Crystal & Symmetry & System & Method & Remark & Result \\
\hline
Nb$_{3}$B$_{2}$ & P4/mbm, #127 & point defect Al$_{i}$ & r²SCAN & with one B atom pushed out of its site & voltage for inserting one aluminum atom -1.45 V; effective volume of one added aluminum atom 19.6 Å³ \\
W$_{7}$SbP$_{16}$O$_{56}$ & P$\bar{1}$, #2 & - & r2SCAN+U & the magnetic order is undecided & maximum atomic magnetic moment μ$_{max}$ 0.98 μ_B; net magnetization 0.10 T; magnetic energy difference ΔE = E$_{other}$ − E$_{FM}$ (lowest-energy other order) 0.0 meV per magnetic atom \\
NaFe(SeO3)2 & Pna21 & - & r2SCAN+U & - & net magnetic moment μ 0.0 Bohr magnetons per atom \\
GeSi$_{2}$Se$_{6}$ & Ibam, #72 & - & r2SCAN+rVV10 & - & ρ$_{calc}$ 3.92 g/cc; energy relative to competing phases 26 meV per atom; E$_{coh}$ per atom 3.73 eV/atom \\
Ca$_{10}$Si$_{3}$O$_{24}$S$_{3}$F$_{2}$ & P$\bar{6}$, #174 & - & r²SCAN & - & formation energy from the elements -3.0 eV/atom \\
La$_{4}$CaSi$_{3}$O$_{13}$ & P6$_{3}$, #173 & - & r²SCAN & - & shear modulus G 54 GPa; Young's modulus 142 GPa \\
U$_{3}$Ge & Pm$\bar{3}$m, #221 & - & r²SCAN & the magnetic order is undecided & net magnetic moment μ 0.5 Bohr magnetons per atom \\
K$_{2}$CaSe$_{2}$O$_{6}$ & R$\bar{3}$m, #166 & - & HSE06 & - & calculated E$_{gap}$ 5.8 eV \\